r2SCAN+rVV10 gives Mg2P2Se6 (R-3) (at 300 K) a cubic forces at classical thermal displacements percent of harmonic of 16, a four phonon percent of heat carrying phonons scattering of 8 and a tunnelling percent of conductivity of 2.
r2SCAN+rVV10 predicts that Al(OH)2Br·2H2O (C2/c) has a calculated band gap of 5.4 eV.
r2SCAN+U gives CoSc2O4 (Fd-3m) (remark: without LO-TO splitting) a top optical phonon of 635 cm-1.
r2SCAN+rVV10 predicts that AgBiP2Se6 (R-3) has a rms displacement at 298 K (Se, c) of 0.200 Å and a rms displacement at 298 K (Se, perpendicular to c) of 0.141 Å.
r2SCAN predicts that NbAs (P-6m2) has a rms displacement at 298 K (Nb, c) of 0.050 Å, a rms displacement at 298 K (Nb, perpendicular to c) of 0.057 Å, a rms displacement at 298 K (As, c) of 0.057 Å and a rms displacement at 298 K (As, perpendicular to c) of 0.061 Å.
HSE06 predicts that Ca5MnO6 (C2/m) has an electronic permittivity of 3.51, a refractive index of 1.87, a birefringence of 0.008, a reflectance below the gap of 0.092 and an electronic polarisability of 17.3 Å³ per formula unit.
HSE06+SOC gives holes in BaSnSi3O9 (P-6c2) a Seebeck coefficient at 600 K (doping 1e+18 per cm³) of 758 μV/K, a Seebeck coefficient at 600 K (doping 1e+19 per cm³) of 560 μV/K, a Seebeck coefficient at 600 K (doping 1e+20 per cm³) of 361 μV/K and a Seebeck coefficient at 600 K (doping 1e+21 per cm³) of 164 μV/K.
r2SCAN+U and HSE06 gives Fe3Al2Si3O12 (Cc) a largest shear thickness coupling k2 of 0.1 %, a largest clamped film e31f of 0.11 C/m² and a largest harvesting figure of 0.1 GPa.
HSE06 predicts that Ba2YCoO5 (P21/c) has an electronic permittivity of 4.00, a refractive index of 2.00, a birefringence of 0.083, a reflectance below the gap of 0.111 and an electronic polarisability of 17.8 Å³ per formula unit.
r2SCAN+SOC predicts that SnS2 (R-3m) has a undoped Seebeck coefficient (900 K) of -587 μV/K.
r2SCAN+U gives GaAlCr2O6 (R3) (remark: without LO-TO splitting) a top optical phonon of 698 cm-1.
r2SCAN gives C10H10LiNO3 (C2) (remark: signs depend on the cell's orientation) a second-harmonic coefficient (d22) of -3.05 pm/V, a second-harmonic coefficient (d23) of -2.08 pm/V, a second-harmonic coefficient (d14) of -1.37 pm/V and a second-harmonic coefficient (d16) of -1.32 pm/V.